DFT results

formula  system  functional  remark  result
dissociation step *Mo(C6H6)2 → *Mo(C6H6) + *C6H6 on the (110) facet of Mo  -  RPBE//rev-vdW-DF2  this method puts whole depositions too far uphill  ΔrE for separately adsorbed species -2.46 eV
wurtzite AlN  V_Al, lowest formation energy configuration for each q  DD-r²SCAN  not checked against measurements  relaxation volume (charge state -1, electron reservoir at the VBM) 4.0 Å³; trace of the relaxation volume tensor for q = -1, EF at the CBM -3.0 Å³; biaxial strain coefficient of the formation energy ((001) plane, tensile strain positive) in charge state -1, Fermi energy at the valence-band maximum -224 meV/%; dE_f/dε for uniaxial stress ∥ [100] (ε > 0 in tension, q = -1, EF = E_VBM, min. over orientations) -102 meV/%; formation energy change per unit tensile strain under [100] uniaxial stress, highest value over orientations, q = -1, EF at the valence band maximum -68 meV/%
one Pd atom on free-standing monolayer 1H-MoS2 with two neighbouring empty S columns  -  RPBE on r²SCAN+rVV10 geometries  not checked against measurements  barrier to cross the sheet from its landing position 2.96 eV
the reaction Ir(CH2CHCH2)2* + H* → Ir(CH2CHCH2)* + CH3CHCH2* on Si-terminated IrSi(011) (axes b < a < c)  -  harmonic transition-state theory on RPBE//rev-vdW-DF2  the saddle is only one stage's, and another may be higher; DFT didn't follow the whole path  log10 k_fwd (s⁻¹ per site, unit coverages) at 200 °C 5.5; log10 k_fwd (s⁻¹ per site, unit coverages) at 300 °C 7.1; log10 k_fwd (s⁻¹ per site, unit coverages) at 400 °C 8.2; base-10 logarithm of the per-site reverse rate constant in s⁻¹ at 300 °C and unit coverages 0.5